Calculated properties

Q: What does PBEsol ΔSCF on r2SCAN+rVV10 geometries give for a Si atom (in C4H12N2Si; bonded to 2 N, and to O of the surface) of the adsorbed product of the step O-SiH(NMe2)2* + H → O-Si(NMe2)2* + H2 (earlier: SiH(NMe2)3 binds at O-H and loses NMe2 as HNMe2) on α-cristobalite SiO2(101) with 4.9 single silanols per nm² (coverage 0.61 per nm²) (remark: not checked against measurements; the product may have lower forms)?
A: The core-level Si 2p3/2 binding-energy shift (relative to Si bonded to H and 3 N in gaseous SiH(NMe2)3) is 0.73 eV.

Task: estimate the RPBE//r2SCAN+rVV10 result for the reaction SiCl2(g) → SiCl2* (addition to dangling bonds; the Si atom bridges the two sites) at two neighbouring atoms of a step's edge (bare Si and bare Si) on otherwise hydrogen-terminated Si(001) 2x1 surface with non-rebonded SB-type steps (4.73 nm² slab cell) (remark: not checked against measurements).
Answer: product energy referenced to the separated reactants -1.49 eV